Computed values

At the PBEsol ΔSCF on r²SCAN+rVV10 geometries level, a C atom (bonded to 3 H and Al) of intact adsorbed AlMe2Cl on bare W(110) (coverage 0.88 per nm²) (remark: its lab check passed, but had no case like this; at best metastable, as a reacted form is lower) shows a core-level C 1s binding energy (from the Fermi level, calibrated to one measured line) of 283.22 eV.

According to HSE06 ΔSCF on r²SCAN+rVV10 geometries, a C atom (bonded to H, 2 C and Co; one of 5 alike) of intact adsorbed CoCp(CO)2 on clean m-ZrO₂(1̄11) (coverage 0.75 per nm²) (remark: its lab check passed, but had no case like this; less sure, as electrons probably drifted into a level that the hole pulls down) has a core-level C 1s binding energy (from the vacuum level of the adsorbate-free surface, calibrated to one measured line) of 289.58 eV.

At the r²SCAN ΔSCF on r²SCAN+rVV10 geometries level, a C atom (in C5H9O2; bonded to 3 H and C; one of 2 alike) of reacted acetylacetone (enol) (turned into C5H9O2 (with H from the slab, on Si)) on α-cristobalite SiO2(101) with 4.9 Si-H per nm² (coverage 0.61 per nm²) (remark: its lab check passed, but had no case like this; other products may be lower) shows a core-level C 1s binding energy (from the vacuum level of the adsorbate-free surface, calibrated to one measured line) of 290.02 eV.

According to r²SCAN ΔSCF on r²SCAN+rVV10 geometries, a C atom (bonded to H and 2 C; 2.4 Å above the adsorbate-free surface's top heavy atom; one of 2 alike) of intact adsorbed pyridine on hydroxylated α-Al₂O₃(11̄02) (4.1 terminal OH/nm², 4.1 bridging OH/nm²) (coverage 0.82 per nm²) has a core-level C 1s binding energy (from the vacuum level of the adsorbate-free surface, calibrated to one measured line) of 290.10 eV.

At the PBEsol ΔSCF on r²SCAN+rVV10 geometries level, a C atom (bonded to 3 H and C; one of 8 alike) of intact adsorbed Hf(OiPr)4 on hydroxylated monoclinic HfO2(-111), with 2.3 terminal OH and 2.3 bridging OH per nm² (coverage 0.57 per nm²) (remark: its lab check passed, but had no case like this) shows a core-level C 1s binding energy (from the vacuum level of the adsorbate-free surface, calibrated to one measured line) of 289.49 eV.

At the RPBE ΔSCF on r²SCAN+rVV10 geometries level, a C atom (in C14H18Ru; bonded to 3 C) of reacted Ru(EtCp)2 (rearranged) on clean Ru(0001) (coverage 0.99 per nm²) (remark: its lab check passed, but had no case like this; other products may be lower) shows a core-level C 1s binding energy (from the Fermi level, calibrated to one measured line) of 284.10 eV.

According to PBEsol ΔSCF on r²SCAN+rVV10 geometries, a C atom (bonded to 3 H and O) of intact adsorbed MeOH on La₂O₃(0001) (hexagonal, hydroxylated, 10.0 OH/nm²) (coverage 0.83 per nm²) (remark: its lab check passed, but had no case like this; one of several forms of this termination; the surface is metastable, as it has a lower form; a bond of the surface opens; a little less sure, as it converged slowly) has a core-level C 1s binding energy (from the vacuum level of the adsorbate-free surface, calibrated to one measured line) of 290.36 eV.

At the r²SCAN ΔSCF on r²SCAN+rVV10 geometries level, a C atom (in C11H25HfN3; bonded to H, 2 C and Hf; one of 5 alike) of reacted HfCp(NMe2)3 (turned into C11H25HfN3 (with H2 from the slab, on O)) on hydroxylated β-Ga2O3(010), with 5.8 terminal OH and 5.8 bridging OH per nm² (coverage 0.73 per nm²) (remark: its lab check passed, but had no case like this; other products may be lower) shows a core-level C 1s binding energy (from the vacuum level of the adsorbate-free surface, calibrated to one measured line) of 289.98 eV.